DFT results

B₂Al₅As₄Sb₃ [R3m, no. 160] by LC-ωPBE → calculated smallest direct gap 4.016 eV